Calculated properties

mTASK predicts that cotunnite (PbCl$_{2}$) (+2.25% shear, axes [010] and [100]) has a mean electron mass of 0.90 m_e.
r2SCAN+rVV10 gives cubic KSbN$_{2}$ [Fd-3m] a mean electron mass of 0.16 m_e.
DFT (r2SCAN) predicts that Na4Co7O16 [P21] (remark: doubtful: the gap is so narrow that the bands may be inverted) has a mean electron mass of 5.97 m_e.
DFT (r2SCAN) predicts that trigonal Pb$_{5}$MgSe$_{3}$Te$_{3}$ [P3m1] has a mean electron mass of 0.22 m_e.
DFT (PBEsol) predicts that trigonal ordered Hf$_{0.5}$Ti$_{1.5}$SiC$_{3}$ [P3m1] (remark: doubtful) has a mean electron mass of 0.72 m_e.
TASK predicts that C8H6N2S6 [P21/c] (at 1.5 GPa) has a mean electron mass of 0.51 m_e.
rVV10 predicts that monoclinic C$_{6}$H$_{6}$Se$_{4}$ [P2$_{1}$] has a mean electron mass of 2.26 m_e.
TASK predicts that rhombohedral LaCuF$_{6}$ [R-3m] (remark: doubtful) has a mean electron mass of 1.41 m_e.
rev-vdW-DF2 predicts that trigonal ordered Mo$_{0.5}$W$_{0.5}$S$_{1.75}$Te$_{0.25}$ [P3m1] (uniaxially strained by -0.8% along [11-20]) (remark: doubtful: two programs disagree under rev-vdW-DF2) has a mean electron mass of 0.71 m_e.
rVV10 predicts that monoclinic C$_{16}$H$_{6}$S$_{6}$ [C2/c] (under 1.5 GPa) has a mean electron mass of 2.37 m_e.
r2SCAN+D3(BJ) gives tetragonal MgAg$_{2}$F$_{12}$ [P-4m2] a mean electron mass of 0.90 m_e.
TASK predicts that tetragonal LiAlSe2 [I-42d] (-0.8% uniaxial strain along [100]) has a mean electron mass of 0.40 m_e.
WC predicts that orthorhombic TiSSe [I2$_{1}$2$_{1}$2$_{1}$] (uniaxially strained by +1% along [010]) has a mean electron mass of 1.35 m_e.
rVV10 predicts that C10H8N6 [P21/c] (+2.25% shear strain between [100] and [010]) has a mean electron mass of 3.25 m_e.
MS2 predicts that CSe2 [Pa-3] has a mean electron mass of 1.83 m_e.
DFT (r2SCAN) predicts that Zn2Mg3S4Se [R3m] has a mean electron mass of 0.23 m_e.